Computed values

In2Ga2S3Se (space group R3m) | r2SCAN+D3(BJ)+SOC | calculated Eg: 1.26 eV
Sr4ZnAl (space group P4/mmm), on the lattice of Ca4ZnAl | HSE06 | calculated Eg: 0.00 eV
CsRbNa2S2 (space group P4mm) | LDA | calculated Eg: 2.40 eV
C (space group R-3m), +3.6% uniaxial strain along [0001], other dimensions held | vdW-DF-C09 | calculated Eg: 0.00 eV [observed: unstrained C (phase not stated): band gap 5.5 eV (indirect)]